DFT results

Task: estimate the r²SCAN+rVV10 result for a-Bi0.57Al0.43O1.5 (remark: a learned potential made the glass).
Answer: material density 6.854 g cm⁻³, modulus of elasticity in tension 69.8 GPa, average cation coordination 4.88, mean bond length 2.109 Å and E_form -2.12 eV atom⁻¹

Task: estimate the DFT-r2SCAN result for B13Fe70Si17 metallic glass (remark: a learned potential made the glass).
Answer: material density 6.850 g cm⁻³, mean coordination 12.0, mean bond length 2.499 Å and E_form -0.0592 eV atom⁻¹

Task: estimate the r²SCAN+rVV10 result for amorphous In51Sn35Mg14 oxide (remark: a learned potential made the glass).
Answer: material density 6.407 g cm⁻³, modulus of elasticity in tension 116 GPa, average cation coordination 5.62, mean bond length 2.111 Å and E_form -1.90 eV atom⁻¹

Q: What does r²SCAN+rVV10 give for a-Si0.65B0.35OxNy (N/(N+O) = 0.42) (remark: a learned potential made the glass)?
A: The material density is 2.296 g cm⁻³, the modulus of elasticity in tension is 98.6 GPa, the average cation coordination is 3.58, the mean bond length is 1.603 Å and the E_form is -1.95 eV atom⁻¹.

Task: estimate the r²SCAN+rVV10 result for amorphous Zr69Sc31 oxide (remark: a learned potential made the glass).
Answer: material density 4.943 g cm⁻³, modulus of elasticity in tension 129 GPa, average cation coordination 6.23, mean bond length 2.121 Å and E_form -3.70 eV atom⁻¹

Q: What does r²SCAN+rVV10 give for a-Al0.72Sr0.17Si0.11OxNy (N/(N+O) = 0.45) (remark: a learned potential made the glass)?
A: The material density is 3.338 g cm⁻³, the modulus of elasticity in tension is 144 GPa, the average cation coordination is 4.48, the mean bond length is 2.019 Å and the E_form is -2.32 eV atom⁻¹.

Q: What does a learned potential give for a-Si0.6Al0.4OxNy (N/(N+O) = 0.3)?
A: The mass density ρm is 2.724 g cm⁻³, the atomic density is 81.31 atoms/nm³ and the mean coordination of the cations is 4.086.

Q: What does r²SCAN+rVV10 give for amorphous La56Al44 oxide (remark: a learned potential made the glass)?
A: The material density is 5.133 g cm⁻³, the modulus of elasticity in tension is 86.7 GPa, the average cation coordination is 5.60, the mean bond length is 2.254 Å and the E_form is -3.52 eV atom⁻¹.

Q: What does r²SCAN+rVV10 give for a-B0.56Al0.44OxNy (N/(N+O) = 0.28) (remark: a learned potential made the glass)?
A: The material density is 2.512 g cm⁻³, the modulus of elasticity in tension is 114 GPa, the average cation coordination is 3.66, the mean bond length is 1.640 Å and the E_form is -2.28 eV atom⁻¹.

Task: estimate the r²SCAN+rVV10 result for a-Sb20Se15Si33Te32 (remark: a learned potential made the glass).
Answer: material density 4.476 g cm⁻³, modulus of elasticity in tension 23.3 GPa, mean coordination 2.89, mean bond length 2.552 Å and E_form -0.0337 eV atom⁻¹

Task: estimate the r²SCAN+rVV10 result for a-Sn0.67In0.19Al0.08Zn0.06O1.805 (remark: a learned potential made the glass).
Answer: material density 6.477 g cm⁻³, modulus of elasticity in tension 127 GPa, average cation coordination 5.75, mean bond length 2.066 Å and E_form -1.86 eV atom⁻¹

Task: estimate the r²SCAN+rVV10 result for a-In0.74Ga0.14Al0.06Ge0.06O1.53 (remark: a learned potential made the glass).
Answer: material density 6.339 g cm⁻³, modulus of elasticity in tension 108 GPa, average cation coordination 5.36, mean bond length 2.092 Å and E_form -1.89 eV atom⁻¹